First-principles data

When monoclinic MoSeTe (Pm) is calculated with PBE+D3(BJ), the bulk modulus is 49 GPa. When rhombohedral lutetium aluminum oxide (Lu3AlO6) (R-3) is calculated with PBEsol, the bulk modulus is 172 GPa. We ran MACE-MPA-0 (machine-learned potential) on YInGa4Al2N8 (Cm) and found that its bulk modulus is 142 GPa. We ran PET-OMat-S (machine-learned potential) on monoclinic indium gallium arsenide (In2Ga3As5) (C2) and found that its bulk modulus is 54 GPa. When NbWMo2 (Cmmm) is calculated with PET-OMat-S (machine-learned potential), the bulk modulus is 241 GPa. When ScCu2N2Cl (P-6m2) is calculated with PBEsol, the bulk modulus is 136 GPa. We ran PBEsol on tetragonal intermetallic MnFeNi (I4mm) (remark: doubtful) and found that its bulk modulus is 218 GPa. We ran SevenNet-0 (machine-learned potential) on TaNbW2Mo2 (Amm2) and found that its bulk modulus is 237 GPa.